compound  space group  case  functional  remark  substitutional energy [eV]
AgBiK$_2$Sb$_2$  P$\bar{4}$m2, No. 115  Hf-for-Bi substitution, site fraction 1/4  PET-OMAD-S (machine-learned potential)  -  -1.54
SbVS4  P-6m2  Hg substituting for Sb, 1 in 4  LDA  doubtful: it includes the strain energy of another functional's geometry  0.00
NbS$_8$W$_3$  Pmm2, No. 25  Br-for-S substitution (site 3 of 4), site fraction 1/16  PBE+D3(BJ)  -  0.00
Ga$_2$NP  P$\bar{4}$m2, No. 115  S-for-N substitution, site fraction 1/8  MACE-MPA-0 (machine-learned potential)  -  -1.32
Mg$_3$O$_4$Zn  P2/m, No. 10  Al-for-Zn substitution, site fraction 1/4  PBE  -  -1.22
InGaAl4As6  P2  Sb substituting for As (next to 4 Al), 1 in 12  rSCAN  doubtful: it includes the strain energy of another functional's geometry  0.93
SnSi2Ge3  Pmn21  B substituting for Si (site 1 of 2), 1 in 8  PBEsol  doubtful  0.79
Ta4As3P  C2  Ge substituting for As (site 2 of 2), 1 in 12  PBEsol  doubtful: it includes the strain energy of another functional's geometry  1.04